Calculated properties

An O atom (bonded to 4 In at 2.21 to 2.30 Å) in amorphous oxide with a metal composition of In:Ga:Zn = 10:1:1 (defect-free, quenched sample 4) was studied in r2SCAN meta-GGA (remark: such values missed their lab check; a learned potential made the glass; the sign means little, as η is near 1), where its quadrupole coupling C_Q of ¹⁷O equals 1.41 MHz and its field-gradient asymmetry η equals 0.92.
gas-phase ligand exchange between GaF3 and Al(CH3)3 to form Ga(CH3)F2 and Al(CH3)2F was studied in r2SCAN-D4//ωB97X-D3(BJ) (remark: not checked against measurements), where its reaction enthalpy at 298 K equals -142.8 kJ/mol.
H⁺ fragment ion production via e⁻ + TiH2Cl → TiHCl + H⁺ + 2e⁻ in the gas phase was studied in r2SCAN-D4//ωB97X-D3(BJ) (remark: not checked against measurements), where its thermochemical threshold energy at 0 K equals 16.15 eV.
Within r2SCAN+rVV10//rev-vdW-DF2, the reaction of adsorbed Co(CH2CHCH2) with adsorbed O to give adsorbed Co and adsorbed CH2CHCH2O on the (0001) surface of cobalt (remark: this method puts whole depositions too far uphill) is found to have a reaction energy (each species adsorbed separately) of 0.49 eV.
The band of the antisymmetric Ga-N stretch of NH bonded to three Ga (mixed with the skeletal bend at NH bonded to three Ga; skeletal bend at Ga bonded to three N and O; 11 modes per cell) on OH/H-terminated GaN(10-10) (one OH on each surface Ga, one H on each surface N) (1.0 nm² cell) was studied in r2SCAN+rVV10 (remark: not checked against measurements; less sure, as it couples to atoms that were held), where its infrared intensity (per cell, field normal to the surface) equals 0.0 km/mol.
rutile-type TiO2 with 1 Sn substituted for Ti per 8 formula units ((110) film at +2% biaxial strain, space group Cm, the ideal rutile cell's axes a ≤ b) was studied in DFT-LDA (remark: the same calculation in PBEsol on the r2SCAN+rVV10 structure missed its lab check), where its optical permittivity along a equals 6.55, its optical permittivity along b equals 6.55 and its optical permittivity along c equals 7.85.
Within r2SCAN+rVV10, HfO2:Zr in the polar orthorhombic phase at 25% cation substitution, the dopants filling adjacent (100) cation planes in turn (stress-free, Hf24Zr8O64 cell, single domain, axis 1 the long one and 3 along the polarization as counted from fluorite) (remark: not checked against measurements) is found to have an elastic constant C11 of 406 GPa, an elastic constant C22 of 412 GPa, an elastic constant C33 of 399 GPa, an elastic constant C23 of 133 GPa, an elastic constant C13 of 118 GPa and an elastic constant C12 of 157 GPa.
gaseous Co2(CO)8 (name: dicobalt octacarbonyl) was studied in binary-encounter-Bethe (BEB) theory on Hartree-Fock orbitals with an ωB97M-V threshold (remark: not checked against measurements; its ionization threshold is unsure; Hartree-Fock's electronic state may differ from DFT's), where its peak total electron-impact ionization cross section equals 24.8 Å² and its electron energy at the peak of the ionization cross section equals 108 eV.